Calculated properties

Formula	System	Functional	Remark	Result
H2S adsorbed on fluorinated bixbyite Y2O3(111), with 3.1 bridging F per nm²	coverage 0.52 per nm², intact	RPA@PBEsol//r2SCAN+rVV10	not checked against measurements; at best metastable, as a reacted form is lower in r2SCAN+rVV10	adsorption energy E_ads (negative = exothermic) -0.56 eV
wurtzite GaN alloyed with Mg and W at 6.25% and 2.08% of the cation sites, respectively	unstressed single-domain crystal, disorder represented by a single Ga44Mg3WN48 quasirandom cell	r2SCAN+rVV10	not checked against measurements	C11 342 GPa; C12 133 GPa; C13 98 GPa; C33 364 GPa; C44 91 GPa